Calculated properties

AM05+U predicts that a V_S^0 center (site 2 of 3) in BeLa3CrS7 (P63) (24-atom host supercell) (remark: not the ground state) has a total spin moment per cell of 8 μ_B and a maximum site-projected spin moment of 3.722 μ_B.
DFT (PBEsol) predicts that a Fe_Cu center in chalcopyrite CuBS2 (1 out of 8) has a total spin moment per cell of 3 μ_B and a maximum site-projected spin moment of 2.439 μ_B.
r2SCAN meta-GGA gives a V_Ni^0 center (site 2 of 7) in PtNi14Cu (Amm2) (48-atom host supercell) (remark: doubtful) a total spin moment per cell of 30.24 μ_B.
r2SCAN meta-GGA gives P substituting for O in SrZnO2 (P3121) (1 in 18) a total spin moment per cell of 1 μ_B and a maximum site-projected spin moment of 0.377 μ_B.